{"formula": "phosphorus on the silicon site near the interface of nitrided SiO₂ on 4H-SiC(112̄0)", "case": "2.2 Å deep in the 4H-SiC, measured from interface 1", "xc": "DFT (r2SCAN)", "remark": "one site in one model; shallow levels aren't counted", "stable charge state across the 4H-SiC band gap [e]": 1}